DFT results

Calculations on a ferroelectric o-phase (Pca21) ZrO2 (001) layer between two grounded Mo (110) contacts (8 cation planes thick, bcc Mo strained to fit the film, abrupt single-domain model, polarization counted from cubic fluorite, with 1 O added for each outermost cation at its top interface, at the top electrode) with TASK on r2SCAN+rVV10 geometries (remark: the same calculation in r2SCAN+rVV10 missed its lab check; includes any change in the interface's bonding) yield a change in the interfacial barrier EC − EF on ferroelectric switching (P away from minus toward the electrode) of 0.37 eV. Calculations on a wurtzite Al0.67Sc0.33N(0001) film sandwiched between two Mo(110) electrodes under short-circuit boundary conditions (8 cation planes thick, ordered alloy with zigzag chains of the rarer cation, bcc Mo strained to fit the film, single domain, with Mg in place of all the outermost cations at its top interface, at the bottom electrode) with LDA on r2SCAN+rVV10 geometries (remark: the same calculation in r2SCAN+rVV10 missed its lab check; an interface reacted; includes any change in the interface's bonding) yield a change in the interfacial barrier EC − EF on ferroelectric switching (P away from minus toward the electrode) of -0.45 eV. With RPBE on r2SCAN+rVV10 geometries, we obtain for a shorted capacitor of wurtzite Al0.67Sc0.33N (0001) between Ti-ended TiN(111) electrodes (8 cation planes thick, ordered alloy with zigzag chains of the rarer cation, rock-salt TiN strained to fit the film, abrupt single-domain model, with 1 N removed and 1 O added for each outermost cation at its top interface, at the bottom electrode) (remark: the same calculation in r2SCAN+rVV10 missed its lab check; the electrode is strained by up to 5.6%; a band edge is near the Fermi level in r2SCAN+rVV10, so carriers may spill into the film; includes any change in the interface's bonding) a change in the interfacial barrier EC − EF on ferroelectric switching (P away from minus toward the electrode) of -1.21 eV. With TASK on r2SCAN+rVV10 geometries, we obtain for a ferroelectric o-phase (Pca21) Hf0.5Zr0.5O2 (001) layer between two grounded Mo (110) contacts (8 cation planes thick, ordered alloy, bcc Mo strained to fit the film, abrupt single-domain model, polarization counted from cubic fluorite, with Sr in place of all the outermost cations and 1 O removed for each outermost cation at its top interface, at the bottom electrode) (remark: the same calculation in r2SCAN+rVV10 missed its lab check; includes any change in the interface's bonding) a change in the interfacial barrier EC − EF on ferroelectric switching (P away from minus toward the electrode) of 0.45 eV.